First-principles data

Formula, System, Method, Remark, Common logarithm of the rate coefficient in s⁻¹ for crossing the barrier from the adsorbed state at 25 °C, Common logarithm of the rate coefficient in s⁻¹ for crossing the barrier from the adsorbed state at 250 °C, Common logarithm of the rate coefficient in s⁻¹ for crossing the barrier from the adsorbed state at 600 °C
amorphous SiO2 with a surface concentration of 1.4 free –OH sites/nm², "etch step (*O)2SiF2 + HF(g) + HF(g) → (*O)SiF3 + *OH + HF(g) (HF breaking the Si-O back bond, with a second HF as the proton's relay; once the site has reacted with 1 HF), Si site, starting coordination 2 F (1.58, 1.58 Å) + 2 O (1.59, 1.60 Å), rupture of the 1.60 Å bond, lateral cell area 1.45 nm²", transition-state theory on HSE06-D3(BJ)//r²SCAN+rVV10 with a CCSD(T) cluster correction, "r2SCAN+rVV10 missed its lab check on barriers; a lower adsorbed state, with the proton already passed, may exist; one patch of a glass that a learned potential made; one site of one small amorphous model; the surface is metastable, as it has a lower form", -1.5, 4.1, 7.0